| compound | case | method | remark | ¹⁷O NMR quadrupolar coupling parameter C_Q [MHz] |
|---|---|---|---|---|
| InGaZnO$_{4}$ (amorphous) | O atom (bonded to 2 In and 2 Ga; 2.41 Å from the defect) at interstitial H (charge -1; as a hydroxyl; nearest metals Zn at 2.3 Å, Ga at 2.3 Å, In at 2.6 Å, Ga at 2.7 Å and Ga at 3.2 Å) | LAK on r2SCAN geometries | such values missed their lab check; a learned potential made the glass; it may ionize in a larger cell; metals trap two of the electrons, and in HSE06 such forms are almost never as stable as charge +1; includes a lasting rearrangement of the glass | -2.44 |